Calculated properties

compound & system & theory & remark & site-averaged initial-state O 1s CLBE shift relative to the same sites without the defect [eV] \\
\hline
amorphous oxide of Ga and Zn in the atomic ratio 1:2 & 13 O atoms (those within 4 Å of the defect) at an O vacancy (charge 0; the missing O was bonded to 2 Ga and 1 Zn; nearest metals Zn at 1.5 Å, Ga at 1.9 Å, Ga at 2.4 Å, Zn at 3.2 Å and Zn at 3.4 Å) & DFT (r2SCAN) & not checked against measurements; a learned potential made the glass & 0.00 \\